Computed values

When 2H-WSe2 (P63/mmc) with N on 1% of the Se sites (3.2×10²⁰ cm⁻³) (bulk layered crystal, periodic array of neutral dopants, at the undoped r2SCAN+rVV10 lattice, no spin-orbit coupling) is calculated with r²SCAN on r²SCAN+rVV10 geometries (remark: not checked against measurements; its carriers are neither clearly free nor bound; the valence band edge is ill-defined), the calculated mean energy of the minority-spin impurity band in the gap (above the valence band edge) is 0.12 eV, the calculated bottom of the minority-spin impurity band in the gap (above the valence band edge) is 0.09 eV, the calculated top of the minority-spin impurity band in the gap (above the valence band edge) is 0.19 eV, the filling of the minority-spin impurity band in the gap is 13 %, the share on N of the minority-spin impurity band in the gap is 11 % and the share on N's neighbors of the minority-spin impurity band in the gap is 14 %.
When AlN (P63mc) with Sn on 2.78% of the Al sites (1.3×10²¹ cm⁻³) (periodic array of neutral dopants, at the undoped r2SCAN lattice, no spin-orbit coupling) is calculated with LAK on r²SCAN geometries (remark: not checked against measurements), the calculated mean energy of the minority-spin impurity band in the gap (above the valence band edge) is 4.99 eV, the calculated bottom of the minority-spin impurity band in the gap (above the valence band edge) is 4.69 eV, the calculated top of the minority-spin impurity band in the gap (above the valence band edge) is 5.10 eV, the filling of the minority-spin impurity band in the gap is 0.0 %, the share on Sn of the minority-spin impurity band in the gap is 31 % and the share on Sn's neighbors of the minority-spin impurity band in the gap is 49 %.